compound & symmetry & case & method & result \\
\hline
ScIn2N3 & Cc & - & PBE & a 10.68 Å; b lattice parameter 6.173 Å; unit-cell edge length c 6.711 Å; calculated density 5.627 g cm⁻³; average nearest-neighbor distance 2.135 Å; β angle of the conventional unit cell 122.4 degrees \\
Cd$_2$Zn$_2$SSe$_3$ & Pm, monoclinic & - & MACE-MPA-0 (machine-learned potential) & Debye characteristic temperature from elastic data 218.8 K \\
Y6O8Cl & P1 & close pair & r2SCAN & defect–defect interaction energy (negative if attractive) 0.061 eV \\
PtNiGe2 & P4mm & - & PBEsol & a 3.396 Å; unit-cell edge length c 4.991 Å; calculated density 11.51 g cm⁻³; average nearest-neighbor distance 2.443 Å; average distance d$_{avg}$ from Ge to the 10 nearest atoms 2.684 Å \\
In$_3$B$_2$AlSb$_6$ & P2, monoclinic & tin dopant on an antimony site (next to 1 B), 1 out of 12 & r2SCAN & a 5.935 Å; b lattice parameter 6.262 Å; unit-cell edge length c 9.419 Å; average distance from the dopant site to its nearest neighbor 2.324 Å; change in average atomic volume -0.233 % \\
Hg2SSe & P3m1 & (11-20) surface, 6.4 Å film & PET-OMAD-S (machine-learned potential) & surface formation energy 0.20 J/m^2 \\
Hf2Zr2Te3S2Se3 & - & sheet & PBEsol & mixing enthalpy ΔH$_{mix}$ with respect to Hf$_2$Zr$_2$S$_5$Se$_3$ and Hf$_2$Zr$_2$Te$_5$Se$_3$ in the same 2D structure -4.516 meV atom⁻¹ \\
HfTeS$_2$ & - & bismuth dopant on a tellurium site in a sheet, doped with 25% bismuth & PBEsol & N(E) within ~0.4 eV of E$_F$ 0.203 states/eV per atom \\
V & - & (110) thin film, t ≈ 11 Å, outermost V atoms replaced with W & PBEsol & N(E) within ~0.2 eV of E$_F$ 1.010 states/eV per atom \\
YHfFe$_4$ & F$\bar{4}$3m, cubic & neutral missing yttrium atom, supercell size: 24 atoms, reference: pure elements & PBEsol & E$_f$ 2.99 eV \\
Ni$_3$Sn$_4$ & C2/m, monoclinic & (1 1 0) surface, film thickness 11.4 Å & PBEsol & workfunction 4.48 eV \\
PtNi$_2$Si$_3$ & P$\bar{4}$m2, tetragonal & - & WC & N(E) within ~0.4 eV of E$_F$ 0.431 states/eV per atom \\